orthorhombic CdYCsSe3 (Cmcm), temperature: 300
functional: Boltzmann equation in the hybrid HSE06
average lattice thermal conductivity at room temperature from the Boltzmann transport equation (HSE06): 0.88 W m⁻¹ K⁻¹
HSE06 Boltzmann-transport lattice thermal conductivity κl along the poorest-conducting direction at room temperature: 0.32 W m⁻¹ K⁻¹
ratio of largest to smallest principal lattice thermal conductivity at room temperature from the phonon Boltzmann equation at the HSE06 level: 4.51
average fractional linewidth Γ/ω at room temperature from the HSE06 phonon BTE: 3.77 %
fractional contribution of the wave-like channel to κph at room temperature (BTE, HSE06 force constants): 11.04 %

(1 0 0) orthorhombic Nb2Sb24O41 surface (P222)
functional: DFT-r2SCAN
specific surface energy: 0.30 J m⁻²

orthorhombic Rb2Te3 (Pnma)
functional: phonons at Γ and the response to a field (r²SCAN)
static permittivity entered in the AMSET transport calculation: 11.1
effective PO phonon energy ħω_PO: 11 meV

K2NiF4-type Ca2SiO4 (I4/mmm)
functional: r²SCAN0
remark: without LO-TO splitting
ω_max(Γ): 769 cm^-1